DFT results

According to r²SCAN, LiInGe2O6 [C2/c, No. 15] has a shear modulus μ of 45 GPa and a Young's modulus E of 117 GPa. At the r²SCAN level, PtSi2 [Pnnm, No. 58] shows a shear modulus μ of 80 GPa and a Young's modulus E of 205 GPa.